{"compound": "bare Cu(100)", "system": "ordered monolayer of the amine C18H39N (R-NH2 → RNH2*, R = octadecyl), 4.51 molecules per nm², 2 per cell", "method": "rev-vdW-DF2", "remark": "this kind of calculation missed its lab check; such tilts were far too large", "mean chain tilt from the substrate normal [degrees]": 38}
{"compound": "a C dangling bond (backed by three Si) near the interface of SiO2 on the polar faces of 4H-SiC", "system": "0.8 Å into the 4H-SiC from interface 2, the C face, (000-1), of 4H-SiC against SiO2, total charge +1, reaction: among the atoms of C-H + H on an anion, a step that breaks C-H and C-H and forms H-H", "method": "r²SCAN", "remark": "one path at one site in one model; a more direct path may be much lower; a higher saddle may be missing; only H's modes are counted; the same calculation in HSE06 missed its lab check", "vibrational zero-point term in the forward activation barrier for ¹H [eV]": -0.110, "zero-point energy correction to the forward activation energy, with deuterium [eV]": -0.078, "ΔZPE of the reverse barrier with hydrogen [eV]": 0.054, "zero-point contribution to the barrier of the back reaction with deuterium [eV]": 0.038, "ZPE correction to the reaction energy (H) [eV]": -0.165, "zero-point vibrational energy (ZPVE) correction to the energy of reaction, deuterium case [eV]": -0.116}